r2SCAN predicts that Y2NiGaGe5 (space group #38) has a mean energy of a set of vacancies of 1.26 eV.